compound & symmetry & theory & result \\
\hline
CuAlSe$_2$ (copper aluminum diselenide) & P4$_2$/m, no. 84 & r2SCAN+rVV10 & C11 26.1 GPa; C12 15.3 GPa; C13 5.7 GPa; C33 56.8 GPa; C44 4.1 GPa; C66 15.1 GPa \\
Nb$_6$RuIn & Pm-3, no. 200 & r2SCAN meta-GGA & C11 351 GPa; C12 109 GPa; C44 60.7 GPa \\
Cr(PO$_4$)F & P-1, no. 2 & r2SCAN+U & C44 64.0 GPa; C55 51.9 GPa; C66 12.3 GPa; C14 3.4 GPa; C15 -9.2 GPa; C16 4.6 GPa \\
Cu$_7$Si$_2$ & P-3m1, no. 164 & r2SCAN meta-GGA & C11 273 GPa; C12 129 GPa; C13 90.7 GPa; C33 287 GPa; C44 31.8 GPa; C14 -49.0 GPa \\
La$_5$Bi$_2$O$_{12}$ & C2/m, no. 12 & r2SCAN meta-GGA & C44 37.0 GPa; C55 47.9 GPa; C66 40.1 GPa; C15 3.9 GPa; C25 -2.1 GPa; C35 0.9 GPa \\
CaRh$_2$Zn$_3$ & P6/mmm, no. 191 & r2SCAN meta-GGA & C11 137 GPa; C12 70.0 GPa; C13 98.6 GPa; C33 234 GPa; C44 60.5 GPa \\
Pt$_7$Zn$_{12}$ & Pbam, no. 55 & r2SCAN meta-GGA & C11 226 GPa; C12 128 GPa; C13 104 GPa; C22 227 GPa; C23 96.5 GPa; C33 350 GPa \\
Ca$_2$VO$_4$ & P2$_1$/c, no. 14 & r2SCAN+U & C44 43.7 GPa; C55 34.3 GPa; C66 24.4 GPa; C15 9.8 GPa; C25 0.6 GPa; C35 26.5 GPa \\